crystal; case; method; remark; enthalpy relative to the separated reactants at 298 K [kJ mol⁻¹]
reactant complex of the gas-phase ligand exchange Ni(CH2CHCH2)Cp + AlH3 → NiH(CH2CHCH2) + AlH2Cp; spin-zero state; PBE0-D3(BJ)//ωB97X-D3(BJ); not checked against measurements; -45.5
gas-phase InF3 + CH3 abstraction product complex before separation into InF2 and CH3F; doublet state; PBE0-D3(BJ)//ωB97X-D3(BJ); not checked against measurements; -84.8
reactant complex of the gas-phase oxidative addition Ir(acac) + SiH2Cl2 → Ir(SiH2Cl)(acac)Cl; "singlet; acac: acetylacetonate"; PBE0-D3(BJ)//ωB97X-D3(BJ); not checked against measurements; -91.8
product complex of the gas-phase protolysis IrCp(CO)2 + N2H4 → Ir(NH2NH)(CO)2 + CpH; spin-zero state; PW6B95-D3(BJ)//ωB97X-D3(BJ); not checked against measurements; 77.2